Computed values

When Y2Ga3N5 [R-3m, no. 166] is calculated with PBEsol, the density is 6.689 g cm⁻³, the mean NN distance is 2.220 Å, the unit cell dimension a is 3.220 Å, the c is 37.91 Å and the avg. NN distance at the Ga site (6 neighbors) is 2.197 Å.
We ran PBEsol on MnNbO4 [Cmmm] (remark: not the ground state) and found that its density is 5.283 g cm⁻³, its mean NN distance is 1.952 Å, its unit cell dimension a is 6.476 Å, its cell parameter along the b axis is 6.935 Å, its c is 2.965 Å and its avg. NN distance at the Mn site (6 neighbors) is 2.008 Å. Experimentally, MnNbO4 (rutile, P42/mnm) has a density of 5.02 g/cm³ (293 K, pycnometry).
We ran r2SCAN on C15b MgCu4Sn (-1% uniaxial strain along [110]) and found that its density is 7.756 g cm⁻³, its mean NN distance is 2.593 Å, its min. Sn–1NN distance is 2.879 Å, its longest center-to-vertex distance in the Sn coordination polyhedron is 3.030 Å and its average strain perpendicular to the loading direction is 0.261 %.
We ran PBEsol on post-perovskite gallium sesquioxide and found that its density is 6.731 g cm⁻³, its mean NN distance is 1.958 Å, its unit cell dimension a is 2.789 Å, its cell parameter along the b axis is 9.275 Å, its c is 7.150 Å and its shortest distance between gallium and a neighbouring atom is 1.946 Å. In experiments on Ga2O3 (α, R-3c), the density is 6.44 g/cm³ (X-ray density).
We ran PBEsol on CoN (cobalt mononitride) [F-43m, no. 216] and found that its density is 6.550 g cm⁻³, its mean NN distance is 1.818 Å, its unit cell dimension a is 4.198 Å and its avg. NN distance at the Co site (4 neighbors) is 1.818 Å. Experiment gives it a = 4.297 Å (zincblende).
When PbMg3Se2Te2 [Cm, no. 8] is calculated with PBEsol, the density is 4.671 g cm⁻³, the mean NN distance is 2.670 Å, the unit cell dimension a is 15.73 Å, the cell parameter along the b axis is 4.381 Å, the c is 7.477 Å and the angle between the a and c axes of the conventional cell is 107.0 deg.
We ran PBEsol on Ba2HfTe4 [I4/mmm, no. 139] and found that its density is 6.184 g cm⁻³, its mean NN distance is 2.953 Å, its unit cell dimension a is 5.480 Å, its c is 17.23 Å and its avg. NN distance at the Hf site (6 neighbors) is 2.787 Å.
When Pb3HfSn2O9 [P4/mmm] is calculated with PBE, the density is 9.250 g cm⁻³, the mean NN distance is 2.232 Å, the unit cell dimension a is 4.144 Å, the c is 12.35 Å and the avg. NN distance at the Sn site (6 neighbors) is 2.066 Å.
We ran PBE on 3C-carborundum [F-43m, no. 216] (+2% biaxial strain in the (001) plane) and found that its density is 3.075 g cm⁻³, its mean NN distance is 1.916 Å, its min. Si–1NN distance is 1.916 Å, its longest center-to-vertex distance in the Si coordination polyhedron is 1.916 Å and its perpendicular strain ε_⊥ along the (001) normal is -1.375 %. When unstrained SiC (β (3C), F-43m) is measured, the density is 3.21 g/cm³ (293 K).
We ran PBE on cubic strontium tin oxide and found that its density is 6.074 g cm⁻³, its mean NN distance is 2.226 Å, its unit cell dimension a is 4.112 Å and its avg. NN distance at the Sr site (12 neighbors) is 2.908 Å. Experiment gives SrSnO3 (perovskite, Pnma) a density of 6.434 g/cm³ (from unit-cell volume).
When BaSrZr2O6 [P4/mmm, no. 123] is calculated with PBE, the density is 5.663 g cm⁻³, the mean NN distance is 2.269 Å, the unit cell dimension a is 5.933 Å, the c is 4.193 Å and the avg. NN distance at the Zr site (6 neighbors) is 2.097 Å.
We ran LDA on Mg2SnPI3 [P4/mmm, no. 123] and found that its density is 4.851 g cm⁻³, its mean NN distance is 2.884 Å, its unit cell dimension a is 5.871 Å, its c is 5.751 Å and its avg. NN distance at the I site (4 neighbors) is 2.915 Å.